Simulation summary

Within r2SCAN+rVV10, the band of the symmetric Mo-Cl stretch of Cl bonded to Mo (mixed with the Mo-S stretch of SH bonded to Mo; one mode per cell) at the reacting site after the step O-MoCl4* + H2S → O-MoCl3(SH)* + HCl (earlier: MoCl5 binds at O-H and loses Cl as HCl) on α-cristobalite SiO2(101) with 4.9 single silanols per nm² (1.6 nm² cell) (remark: such values missed their lab check in r2SCAN+rVV10; the product may have lower forms) is found to have a harmonic vibrational frequency of 397 1/cm and a ν̃_harm with H replaced by ²H of 397 1/cm.